Calculated properties

crystal & space group & case & functional & remark & ε(0) \\
\hline
ordered Mg$_{0.5}$Cd$_{0.25}$Zn$_{0.25}$Se$_{0.5}$S$_{0.5}$ & Cm & - & r2SCAN & - & 7.9 \\
ordered In$_{0.5}$Al$_{0.5}$N & P$\bar{4}$m2 & P = 3 GPa & PBEsol & doubtful & 10.7 \\